## [Ce(C3H2O4)3(H2O)2]³⁻ in aqueous solution, square antiprismatic, doublet, ligand bound by 6 carboxyl O; ligand, in any protonation state: malonate
B3LYP-D4/C-PCM with 12 explicit outer waters results
mean length of the Ce–O bonds to the ligand's carboxyl donors: 2.524 Å
average Ce–OH₂ bond length: 2.588 Å
number of solute–H···OH₂ hydrogen bonds to the outer waters: 3
H-bond count with outer waters (solute as acceptor): 13

## [Ce(C2H3O2)(OH)(H2O)5]²⁺ dissolved in water, dodecahedral, singlet, ligand bound by 2 carboxyl O; ligand, in any protonation state: acetate
B3LYP-D4/C-PCM with 12 explicit outer waters results
mean length of the Ce–O bonds to the ligand's carboxyl donors: 2.468 Å
mean cerium–oxygen distance for coordinated OH⁻: 2.055 Å
average Ce–OH₂ bond length: 2.484 Å
number of solute–H···OH₂ hydrogen bonds to the outer waters: 10
H-bond count with outer waters (solute as acceptor): 1